With TASK on r2SCAN+rVV10 geometries, we obtain for a slab of Pca2_1 Hf0.5Zr0.5O2(111) in contact on both sides with the (111) surface of short-circuited platinum electrodes (6 cation planes thick, ordered alloy, fcc Pt strained to fit the film, abrupt single-domain model, polarization counted from cubic fluorite, with 1/2 N added for each outermost cation at its top interface) (remark: not checked against measurements; an electrode reconstructed) a difference between the polarities in the two interfaces' mean electron barrier (polarized up minus down) of -0.43 eV. Calculations on a single W adatom on Mo(211) with RPBE (remark: the same calculation in r2SCAN+rVV10 missed its lab check on metal adatoms; the adatom is metastable, as it's lower once it enters or rearranges the surface) yield an adsorption energy from the free atom (negative if bound) of -6.305 eV.